Calculated properties

Crystal; Case; Theory; Remark; Preferred charge state in the p-type limit (Fermi level at the Si₀.₇₅Ge₀.₂₅ VBM) [e]; Stable defect charge state at EF = EC of Si₀.₇₅Ge₀.₂₅ [e]
interstitial H near the interface of HfO2/SiO2 on Si0.75Ge0.25(001) strained to Si; 1.0 Å into the Si0.75Ge0.25 from interface 1, the upper (001) face of Si0.75Ge0.25 against SiO2, bonded to 2 Si at charge +1, bonded to 1 Si at charge -1; HSE06; "one site in one model; shallow levels aren't counted; probably a metastable form; its depth differs with its charge"; 1; -1